DFT results

Crystal	Symmetry	Theory	Result
matteuccite (NaHSO4·H2O)	-	r2SCAN	mean on-site interatomic force constant (IFC) for Na 52 N/m; mean on-site interatomic force constant (IFC) for H 258 N/m; mean on-site interatomic force constant (IFC) for S 1274 N/m; mean on-site interatomic force constant (IFC) for O 437 N/m
V3OF5	C2/m	r2SCAN+U	mean on-site interatomic force constant (IFC) for V 266 N/m; mean on-site interatomic force constant (IFC) for O 151 N/m; mean on-site interatomic force constant (IFC) for F 125 N/m
monoclinic Fe3Se4	-	r2SCAN+rVV10	mean on-site interatomic force constant (IFC) for Fe 73 N/m; mean on-site interatomic force constant (IFC) for Se 106 N/m
Ca4P6N12S	I-43m	r2SCAN	mean on-site interatomic force constant (IFC) for Ca 126 N/m; mean on-site interatomic force constant (IFC) for P 781 N/m; mean on-site interatomic force constant (IFC) for N 452 N/m; mean on-site interatomic force constant (IFC) for S 98 N/m
Pt2PdZnO6	Cmmm	r2SCAN	mean on-site interatomic force constant (IFC) for Zn 83 N/m; mean on-site interatomic force constant (IFC) for Pd 417 N/m; mean on-site interatomic force constant (IFC) for Pt 663 N/m; mean on-site interatomic force constant (IFC) for O 282 N/m
Au3F8	P21/c	r2SCAN+rVV10	mean on-site interatomic force constant (IFC) for Au 437 N/m; mean on-site interatomic force constant (IFC) for F 147 N/m
SiAsS	P-1	r2SCAN+rVV10	mean on-site interatomic force constant (IFC) for Si 252 N/m; mean on-site interatomic force constant (IFC) for As 162 N/m; mean on-site interatomic force constant (IFC) for S 166 N/m
FeSi64	P-43m	r2SCAN	mean on-site interatomic force constant (IFC) for Fe 84 N/m; mean on-site interatomic force constant (IFC) for Si 217 N/m
SnMnTeO6	P-31c	r2SCAN+U	mean on-site interatomic force constant (IFC) for Mn 92 N/m; mean on-site interatomic force constant (IFC) for Sn 445 N/m; mean on-site interatomic force constant (IFC) for Te 741 N/m; mean on-site interatomic force constant (IFC) for O 233 N/m
GaCuSeS	Cc	r2SCAN	mean on-site interatomic force constant (IFC) for Cu 65 N/m; mean on-site interatomic force constant (IFC) for Ga 162 N/m; mean on-site interatomic force constant (IFC) for Se 151 N/m; mean on-site interatomic force constant (IFC) for S 161 N/m
KGe3As3	Pnma	r2SCAN+rVV10	mean on-site interatomic force constant (IFC) for K 25 N/m; mean on-site interatomic force constant (IFC) for Ge 156 N/m; mean on-site interatomic force constant (IFC) for As 142 N/m
GdLiP4O12	C2/c	r2SCAN	mean on-site interatomic force constant (IFC) for Li 69 N/m; mean on-site interatomic force constant (IFC) for Gd 207 N/m; mean on-site interatomic force constant (IFC) for P 1041 N/m; mean on-site interatomic force constant (IFC) for O 393 N/m